Computed values

Calculations on TiNbGeSi₃ (C2) (+0.5% strain applied along the [100] axis) with r2SCAN (remark: doubtful: it includes the strain energy of another functional's geometry) yield an energy relative to the unstrained structure of -0.561 meV atom⁻¹.

Calculations on CdHgSTe (P3m1) (uniaxially strained by +1% along [0001], zero transverse strain) with PBE yield an energy relative to the unstrained structure of 0.613 meV atom⁻¹ and a uniaxial stress (+ tensile, − compressive) of 0.733 GPa.

Calculations on Mg₂Cd₄ZnSe₇ (R3m) (+3% strain applied along the [0001] axis) with PET-OMAD-S (machine-learned potential) yield an energy relative to the unstrained structure of 4.553 meV atom⁻¹ and a uniaxial stress (+ tensile, − compressive) of 1.885 GPa.

Calculations on KCu₃MnS₄ (P-43m) (+1.5% (001) biaxial strain, out-of-plane dimension fixed) with MACE-MPA-0 (machine-learned potential) yield an energy relative to the unstrained structure of 2.520 meV atom⁻¹ and an average in-plane stress (tensile positive) of 1.229 GPa.

Calculations on AgBiO2 (C2/m) (+2.4% uniaxial strain along [001]) with LDA yield an energy relative to the unstrained structure of 2.317 meV atom⁻¹ and a uniaxial stress (+ tensile, − compressive) of 1.796 GPa.

With PBEsol, we obtain for a sheet of Ge2SbAlS5 (-0.8% biaxial strain in its plane) an energy relative to the unstrained structure of 1.280 meV atom⁻¹ and an average in-plane stress (tensile positive) of -1.681 N/m.

Calculations on R8 germanium ((0001) biaxial strain, ε = +1.6%) with Tersoff (force field) yield an energy relative to the unstrained structure of 2.205 meV atom⁻¹ and an average in-plane stress (tensile positive) of 6.425 GPa.

Calculations on Al₂NP (R3m) ((0001) biaxial strain, ε = -1.2%) with PET-OMat-S+D3(BJ) (machine-learned potential) yield an energy relative to the unstrained structure of 3.006 meV atom⁻¹ and an average in-plane stress (tensile positive) of -2.680 GPa.

Calculations on LaIn2Sn (P4/mmm) (+1.5% biaxial strain in the (110) plane, other dimensions held) with MACE-MPA-0 (machine-learned potential) yield an energy relative to the unstrained structure of 4.125 meV atom⁻¹ and an average in-plane stress (tensile positive) of 1.537 GPa.

Calculations on CuInGeSe₄ (I-4) ((001) biaxial strain, ε = +1%) with r2SCAN yield an energy relative to the unstrained structure of 0.513 meV atom⁻¹ and an average in-plane stress (tensile positive) of 0.365 GPa.

Calculations on a 2D sheet of TiSnS₄ (under an in-plane biaxial strain of +1%) with MACE-MPA-0 (machine-learned potential) yield an energy relative to the unstrained structure of 1.866 meV atom⁻¹ and an average in-plane stress (tensile positive) of 0.779 N/m.

Calculations on PdCrO₂ (C2/m) ((001) biaxial strain, ε = +3%) with PET-OMat-S (machine-learned potential) (remark: doubtful) yield an energy relative to the unstrained structure of 16.43 meV atom⁻¹ and an average in-plane stress (tensile positive) of 7.109 GPa.

With MACE-MPA-0 (machine-learned potential), we obtain for orthorhombic platinum monogermanide (+1.6% (001) biaxial strain, out-of-plane dimension fixed) an energy relative to the unstrained structure of 8.197 meV atom⁻¹ and an average in-plane stress (tensile positive) of 4.655 GPa.

Calculations on AlIn₂GaN₂As₂ (P2) (-1.6% strain applied along the [010] axis) with MACE-MPA-0 (machine-learned potential) yield an energy relative to the unstrained structure of 0.850 meV atom⁻¹ and a uniaxial stress (+ tensile, − compressive) of -0.895 GPa.

With PET-OMat-S (machine-learned potential), we obtain for barium triselenide (P-42₁m) (+1.5% strain applied along the [100] axis) an energy relative to the unstrained structure of 0.495 meV atom⁻¹ and a uniaxial stress (+ tensile, − compressive) of 0.355 GPa.

With LDA, we obtain for LaSc₂S₄I (P4/mmm) (-3% strain applied along the [100] axis) an energy relative to the unstrained structure of 3.735 meV atom⁻¹ and a uniaxial stress (+ tensile, − compressive) of -1.282 GPa.